crystal; symmetry; method; interband ε2 averaged over 800–2500 nm
Be2 Tl1 Zr2; Cmmm; r2SCAN; 30
Au6Zn2In; C2/m; r2SCAN; 40
Mn6 Rh1 Ru1; P4/mmm; r2SCAN; 32
Sc2 Sn1 Zn16; R3m; r2SCAN; 47
SmNiGe; Pnma; r2SCAN; 21
Rh2 Sn3 Zr3; P-62m; r2SCAN; 46
YHfRh; Pnma; r2SCAN; 30
Ge1 Mn1 Yb1; Pnma; r2SCAN; 20